Simulation summary

an ordered SrSe0.25S0.75(201) slab (space group C2/m, No. 12) (a half-occupied layer of Se termination above Sr, from the bulk band edges) was studied in HSE, where its VBM depth below vacuum equals 5.6 eV.